Simulation summary

1. TmMn4C4 (space group P42/nmc): PBE E_f 0.1 eV/atom
2. Al₃B₃N₄As₂ (space group P3m1): PET-OMat-S (machine-learned potential) (remark: doubtful: it includes the strain energy of another functional's geometry) E_f -0.1 eV/atom
3. NiSbP (space group P2₁3): PBE E_f -0.2 eV/atom
4. Pt3Cd3Al2 (space group Pmm2): PBE (remark: doubtful: it includes the strain energy of another functional's geometry) E_f -0.3 eV/atom
5. SnInAu₃Ni₃ (space group Pmm2): r2SCAN E_f 0.2 eV/atom
6. Zr₂HfCN₂ (space group P-3m1): r2SCAN E_f -1.7 eV/atom
7. Ti₃PtSi₄ (space group Amm2): r2SCAN (remark: doubtful: it includes the strain energy of another functional's geometry) E_f -0.5 eV/atom
8. Hg₂Ag₃Eu (space group Cmmm): PBEsol E_f -0.2 eV/atom
9. TiHfCuSb₃ (space group Pmm2): PET-OMat-S (machine-learned potential) E_f -0.3 eV/atom
10. Au2ZnSnS4 (space group I-42m): MACE-MPA-0 (machine-learned potential) E_f -0.2 eV/atom
11. InSc₂Y₃Sb₆ (space group P3m1): PET-OMAD-S (machine-learned potential) E_f -0.9 eV/atom
12. Ga3PAs2 (space group P3m1): PBE+D3(BJ) (remark: doubtful: it includes the strain energy of another functional's geometry) E_f -0.3 eV/atom
13. Ta2NbW3 (space group Cmmm): PBE (remark: doubtful: it includes the strain energy of another functional's geometry) E_f 0.0 eV/atom
14. Ga₂SbAs (space group P3m1): PBEsol+D3 (remark: doubtful: it includes the strain energy of another functional's geometry) E_f -0.2 eV/atom
15. BaMn4O8 (space group R-3m): PBEsol E_f -2.0 eV/atom
16. Cu2NBr (space group P-4m2): PBE+D4 E_f 0.3 eV/atom
17. AlGaIn₂O₆ (space group R3): SevenNet-0+D3(BJ) (machine-learned potential) E_f -2.1 eV/atom
18. AlScN2 (space group P4/mmm): RPBE E_f -1.2 eV/atom
19. In₄S₃Te₃ (space group Cm): PET-OMat-S (machine-learned potential) (remark: doubtful: it includes the strain energy of another functional's geometry) E_f -0.4 eV/atom
20. MnCoCaO₄ (space group Pnma): PBE+U E_f -2.1 eV/atom
21. ReW₃S₅Se₃ (space group P3m1): LDA (remark: doubtful: it includes the strain energy of another functional's geometry) E_f -0.7 eV/atom
22. Al₂CuPd (space group P-3m1): r2SCAN (remark: doubtful: it includes the strain energy of another functional's geometry) E_f -0.3 eV/atom
23. CuAgO₄ (space group Imma): PBE (remark: doubtful) E_f 0.2 eV/atom
24. TlNaF2 (space group R-3m): PBEsol E_f -2.1 eV/atom